Simulation summary

monoclinic Au2ZnSb (C2/m) by DFT-r2SCAN => unscreened intraband plasma energy 7.59 eV, unscreened plasma energy (minimum over polarisation directions) 6.70 eV, ħω of the lowest plasmon 10.24 eV, −ε_1/ε_2 at 633 nm 1.2, total solar absorptance of an opaque surface 21 %, visible transmittance T_vis at a film thickness of 10 nm 21 %
monoclinic SrPd3Ag9 (C2/m) by DFT-r2SCAN => unscreened intraband plasma energy 5.34 eV, unscreened plasma energy (minimum over polarisation directions) 5.21 eV, ħω of the lowest plasmon 7.05 eV, −ε_1/ε_2 at 633 nm 0.87, total solar absorptance of an opaque surface 31 %, visible transmittance T_vis at a film thickness of 10 nm 41 %
Ag2PS5 (Cm) by r2SCAN+rVV10 => unscreened intraband plasma energy 2.07 eV, unscreened plasma energy (minimum over polarisation directions) 0.62 eV, ħω of the lowest plasmon 18.23 eV, onset of interband transitions 0.36 eV, total solar absorptance of an opaque surface 77 %, visible transmittance T_vis at a film thickness of 10 nm 72 %
tetragonal La2Cu4AuSi3 (P-4m2) by DFT-r2SCAN => unscreened intraband plasma energy 4.27 eV, unscreened plasma energy (minimum over polarisation directions) 3.37 eV, ħω of the lowest plasmon 14.04 eV, −ε_1/ε_2 at 633 nm 0.14, total solar absorptance of an opaque surface 42 %, visible transmittance T_vis at a film thickness of 10 nm 30 %
rhombohedral Zr4RhIr2 (R-3m) by DFT-r2SCAN => unscreened intraband plasma energy 4.62 eV, unscreened plasma energy (minimum over polarisation directions) 4.52 eV, ħω of the lowest plasmon 12.96 eV, −ε_1/ε_2 at 633 nm 0.06, total solar absorptance of an opaque surface 46 %, visible transmittance T_vis at a film thickness of 10 nm 32 %
Mg2IrGa3 (P63/mmc) by DFT-r2SCAN => unscreened intraband plasma energy 4.94 eV, unscreened plasma energy (minimum over polarisation directions) 4.54 eV, ħω of the lowest plasmon 16.21 eV, total solar absorptance of an opaque surface 44 %, visible transmittance T_vis at a film thickness of 10 nm 22 %, spectral extent of optical hyperbolicity 0.00 eV
trigonal BaCaN (P3m1) by r2SCAN+rVV10 => unscreened intraband plasma energy 2.54 eV, unscreened plasma energy (minimum over polarisation directions) 0.99 eV, ħω of the lowest plasmon 8.31 eV, onset of interband transitions 0.81 eV, total solar absorptance of an opaque surface 73 %, visible transmittance T_vis at a film thickness of 10 nm 63 %
trigonal TiTa3Al2C2 (P3m1) by DFT-r2SCAN => unscreened intraband plasma energy 3.96 eV, unscreened plasma energy (minimum over polarisation directions) 2.14 eV, ħω of the lowest plasmon 20.25 eV, total solar absorptance of an opaque surface 48 %, visible transmittance T_vis at a film thickness of 10 nm 31 %, spectral extent of optical hyperbolicity 0.00 eV
orthorhombic CaAuSn2 (Cmcm) by DFT-r2SCAN => unscreened intraband plasma energy 4.66 eV, unscreened plasma energy (minimum over polarisation directions) 3.89 eV, ħω of the lowest plasmon 12.07 eV, total solar absorptance of an opaque surface 40 %, visible transmittance T_vis at a film thickness of 10 nm 22 %, spectral extent of optical hyperbolicity 0.00 eV
cubic YMgPt4 (F-43m) by DFT-r2SCAN => unscreened intraband plasma energy 4.69 eV, ħω of the lowest plasmon 12.42 eV, total solar absorptance of an opaque surface 38 %, visible transmittance T_vis at a film thickness of 10 nm 20 %, ⟨ε_2^inter⟩ (800–2500 nm) 41
LiLaSn2 (Cmcm) by DFT-r2SCAN => unscreened intraband plasma energy 3.22 eV, unscreened plasma energy (minimum over polarisation directions) 1.72 eV, ħω of the lowest plasmon 12.90 eV, total solar absorptance of an opaque surface 46 %, visible transmittance T_vis at a film thickness of 10 nm 27 %, spectral extent of optical hyperbolicity 0.00 eV
hexagonal BiNb3Te3 (P63/m) by r2SCAN+rVV10 => unscreened intraband plasma energy 1.16 eV, unscreened plasma energy (minimum over polarisation directions) 0.89 eV, ħω of the lowest plasmon 18.29 eV, total solar absorptance of an opaque surface 57 %, visible transmittance T_vis at a film thickness of 10 nm 31 %, spectral extent of optical hyperbolicity 0.00 eV
tetragonal Zr4PdAl (I422) by DFT-r2SCAN => unscreened intraband plasma energy 2.46 eV, unscreened plasma energy (minimum over polarisation directions) 2.03 eV, ħω of the lowest plasmon 16.00 eV, −ε_1/ε_2 at 633 nm 0.33, total solar absorptance of an opaque surface 36 %, visible transmittance T_vis at a film thickness of 10 nm 25 %
orthorhombic LiMg3Zn (Cmcm) by DFT-r2SCAN => unscreened intraband plasma energy 5.91 eV, unscreened plasma energy (minimum over polarisation directions) 5.59 eV, ħω of the lowest plasmon 11.12 eV, −ε_1/ε_2 at 633 nm 0.76, total solar absorptance of an opaque surface 25 %, visible transmittance T_vis at a film thickness of 10 nm 13 %
monoclinic La4AsTe2S (P2/m) by r2SCAN+rVV10 => unscreened intraband plasma energy 2.91 eV, unscreened plasma energy (minimum over polarisation directions) 2.28 eV, ħω of the lowest plasmon 10.86 eV, total solar absorptance of an opaque surface 58 %, visible transmittance T_vis at a film thickness of 10 nm 70 %, spectral extent of optical hyperbolicity 0.16 eV
cubic Mn2Pt2O7 (Fd-3m) by r2SCAN+U => unscreened intraband plasma energy 1.58 eV, total solar absorptance of an opaque surface 74 %, visible transmittance T_vis at a film thickness of 10 nm 74 %, ⟨ε_2^inter⟩ (800–2500 nm) 10
rhombohedral YRh4Ga2Al (R-3m) by DFT-r2SCAN => unscreened intraband plasma energy 4.02 eV, unscreened plasma energy (minimum over polarisation directions) 2.75 eV, ħω of the lowest plasmon 17.19 eV, total solar absorptance of an opaque surface 46 %, visible transmittance T_vis at a film thickness of 10 nm 23 %, spectral extent of optical hyperbolicity 0.00 eV
cubic ScZrPdCu (F-43m) by DFT-r2SCAN => unscreened intraband plasma energy 3.96 eV, ħω of the lowest plasmon 12.83 eV, −ε_1/ε_2 at 633 nm 0.55, total solar absorptance of an opaque surface 41 %, visible transmittance T_vis at a film thickness of 10 nm 49 %, ⟨ε_2^inter⟩ (800–2500 nm) 32
monoclinic Ta9Nb2 (C2/m) by DFT-r2SCAN => unscreened intraband plasma energy 7.50 eV, unscreened plasma energy (minimum over polarisation directions) 7.32 eV, ħω of the lowest plasmon 22.39 eV, −ε_1/ε_2 at 633 nm 0.54, total solar absorptance of an opaque surface 32 %, visible transmittance T_vis at a film thickness of 10 nm 42 %
hexagonal Sc2Ru12P7 (P-6) by DFT-r2SCAN => unscreened intraband plasma energy 2.03 eV, total solar absorptance of an opaque surface 45 %, visible transmittance T_vis at a film thickness of 10 nm 18 %, ⟨ε_2^inter⟩ (800–2500 nm) 34
orthorhombic YMgNi2In4 (Amm2) by DFT-r2SCAN => unscreened intraband plasma energy 4.24 eV, unscreened plasma energy (minimum over polarisation directions) 3.68 eV, ħω of the lowest plasmon 12.56 eV, total solar absorptance of an opaque surface 40 %, visible transmittance T_vis at a film thickness of 10 nm 21 %, spectral extent of optical hyperbolicity 0.00 eV
trigonal Sr2PdIn6 (P-3m1) by DFT-r2SCAN => unscreened intraband plasma energy 4.82 eV, unscreened plasma energy (minimum over polarisation directions) 4.57 eV, ħω of the lowest plasmon 11.10 eV, −ε_1/ε_2 at 633 nm 1.1, total solar absorptance of an opaque surface 29 %, visible transmittance T_vis at a film thickness of 10 nm 33 %
Mg3Pd3Al (R-3m) by DFT-r2SCAN => unscreened intraband plasma energy 5.56 eV, unscreened plasma energy (minimum over polarisation directions) 5.39 eV, ħω of the lowest plasmon 13.60 eV, −ε_1/ε_2 at 633 nm 2.1, total solar absorptance of an opaque surface 25 %, visible transmittance T_vis at a film thickness of 10 nm 50 %
tetragonal Ni3AuGa2 (P4/mmm) by DFT-r2SCAN => unscreened intraband plasma energy 5.96 eV, unscreened plasma energy (minimum over polarisation directions) 5.53 eV, ħω of the lowest plasmon 13.57 eV, −ε_1/ε_2 at 633 nm 0.54, total solar absorptance of an opaque surface 37 %, visible transmittance T_vis at a film thickness of 10 nm 36 %
tetragonal Ca2La4Bi3N2 (I4/mmm) by r2SCAN+rVV10 => unscreened intraband plasma energy 1.85 eV, unscreened plasma energy (minimum over polarisation directions) 0.72 eV, ħω of the lowest plasmon 0.71 eV, optical transparency window width ΔE above the plasmon 0.31 eV, total solar absorptance of an opaque surface 66 %, visible transmittance T_vis at a film thickness of 10 nm 44 %
La6AgIn (I4/mmm) by DFT-r2SCAN => unscreened intraband plasma energy 2.85 eV, unscreened plasma energy (minimum over polarisation directions) 2.71 eV, ħω of the lowest plasmon 9.70 eV, −ε_1/ε_2 at 633 nm 0.51, total solar absorptance of an opaque surface 32 %, visible transmittance T_vis at a film thickness of 10 nm 21 %
orthorhombic NdCoAl4 (Pmma) by DFT-r2SCAN => unscreened intraband plasma energy 2.02 eV, unscreened plasma energy (minimum over polarisation directions) 1.87 eV, ħω of the lowest plasmon 14.97 eV, total solar absorptance of an opaque surface 43 %, visible transmittance T_vis at a film thickness of 10 nm 20 %, spectral extent of optical hyperbolicity 0.00 eV
monoclinic Mo2Be3B2 (C2/m) by DFT-r2SCAN => unscreened intraband plasma energy 3.92 eV, unscreened plasma energy (minimum over polarisation directions) 3.35 eV, ħω of the lowest plasmon 22.60 eV, total solar absorptance of an opaque surface 46 %, visible transmittance T_vis at a film thickness of 10 nm 24 %, spectral extent of optical hyperbolicity 0.00 eV
monoclinic La2IrAu (P21/m) by DFT-r2SCAN => unscreened intraband plasma energy 3.85 eV, unscreened plasma energy (minimum over polarisation directions) 3.47 eV, ħω of the lowest plasmon 11.56 eV, total solar absorptance of an opaque surface 47 %, visible transmittance T_vis at a film thickness of 10 nm 25 %, spectral extent of optical hyperbolicity 0.00 eV
orthorhombic ScRuAl (Pnma) by DFT-r2SCAN => unscreened intraband plasma energy 3.98 eV, unscreened plasma energy (minimum over polarisation directions) 3.27 eV, ħω of the lowest plasmon 16.02 eV, total solar absorptance of an opaque surface 40 %, visible transmittance T_vis at a film thickness of 10 nm 18 %, spectral extent of optical hyperbolicity 0.00 eV
HfTiNbPt (P4mm) by DFT-r2SCAN => unscreened intraband plasma energy 5.38 eV, unscreened plasma energy (minimum over polarisation directions) 4.23 eV, ħω of the lowest plasmon 13.07 eV, −ε_1/ε_2 at 633 nm 0.35, total solar absorptance of an opaque surface 35 %, visible transmittance T_vis at a film thickness of 10 nm 23 %
monoclinic Sc2CuZn2 (C2/m) by DFT-r2SCAN => unscreened intraband plasma energy 3.47 eV, unscreened plasma energy (minimum over polarisation directions) 2.44 eV, ħω of the lowest plasmon 12.91 eV, −ε_1/ε_2 at 633 nm 0.63, total solar absorptance of an opaque surface 38 %, visible transmittance T_vis at a film thickness of 10 nm 38 %